DFT results

PBEsol gives B6P5As in Cm a Voigt–Reuss–Hill shear modulus of 156.7 GPa, an aggregate Young's modulus Y (VRH) of 356.7 GPa, a ν_VRH of 0.138 and a Vickers hardness (empirical model) of 23.66 GPa.
PBE gives a film with its surfaces parallel to the (111) planes of Pt (about 9 Å thick, with Rh for the outermost Pt) an avg. NN distance rNN of 2.731 Å, a geometric thickness (center to center of the outermost atoms) of 6.702 Å and a substituent–host nearest-neighbor distance in the film of 2.731 Å.
vdW-DF-cx gives a neutral O interstitial in rock-salt SnSe in Fm-3m (32-atom cell, Sn-rich) (remark: doubtful: it includes the strain energy of another functional's geometry) an E_f of -0.8 eV.
r2SCAN gives rhombohedral ordered GeTe0.25Se0.75 in R3m, rhombohedral an average volume per atom of 25 A^3/atom.
PBE gives the (010) surface of NaCuO2 in C2/m (4.2 Å film) an ionization potential (IP) of 4.8 eV.
PET-MAD-S 1.6 (machine-learned potential) predicts that the neutral point defect Ge(Si) in tetragonal MoGeSi in I4mm, tetragonal (27-atom cell, from the pure elements) has an E_f of 0.6 eV.
PBEsol gives rhombohedral ordered Sc0.5In0.5N in R3m, rhombohedral an average electron effective mass of 0.20 mₑ.
LDA predicts that cubic Laves phase Co2Ta has an average DOS within approximately ±0.4 eV of the Fermi level of 1.472 states/eV per atom and a maximum local spin moment of 0.001 μ_B.
PBE gives a neutral C interstitial in pyrite-type SiAs2 in Pa-3 (24-atom cell, As-rich) an E_f of 2.4 eV.
PBE predicts that the (0 0 1) surface plane of orthorhombic NbTi2N3 in Immm, orthorhombic (18.2 Å film) has a computed bandgap energy of 0.0 eV.
PBEsol gives the neutral point defect v(Al) in tetragonal ordered Al0.5Ga0.5F3 in P4/mmm, tetragonal (32-atom cell) a net spin magnetic moment per cell of 3 μ_B and a maximum local spin moment of 0.333 μ_B.
PW91 predicts that the point defect O(N) (site 1 of 2) in orthorhombic GaSc2N3 in Immm, orthorhombic (1 in 15) (remark: doubtful: it includes the strain energy of another functional's geometry) has a ΔE_sub of -2.3 eV.